Calculated properties

In₆PAs₂Sb₃ (space group #1), Ga dopant on an In site (GaIn) (site 5 of 6), 1 in 12; r2SCAN+rVV10; energy of substitution: -0.11 eV
In₂ScNaCl₆ (space group #146), Te dopant on a Cl site (TeCl) (next to 1 Na and 1 Sc), 1 in 18; HSE (remark: doubtful: it includes the strain energy of another functional's geometry); energy of substitution: 2.62 eV
TaWMoCo9 (space group R3m), Zr substituting for Ta, 1 in 4; HSE; energy of substitution: 0.11 eV
Al₂BiLaO₆ (space group #44), Si dopant on a Bi site (SiBi), 1 in 4; PET-OMat-S (machine-learned potential); energy of substitution: -0.60 eV